Calculated properties

orthorhombic CaAgZn (space group Ima2, no. 46) was studied in r²SCAN, where its resistivity–mean free path product along the worst axis equals 20.8 ×10⁻¹⁶ Ω m².
Within r²SCAN, monoclinic CoNi2RhIr (space group P2_1/m, no. 11) is found to have a resistivity–mean free path product along the worst axis of 11.6 ×10⁻¹⁶ Ω m² and a transport spin polarisation of -23 %.
PtZn6Ga12 (space group R-3) was studied in r²SCAN, where its resistivity–mean free path product along the worst axis equals 16.0 ×10⁻¹⁶ Ω m².
orthorhombic Pd8Ga2Te (space group Immm, no. 71) was studied in r²SCAN, where its resistivity–mean free path product along the worst axis equals 17.9 ×10⁻¹⁶ Ω m².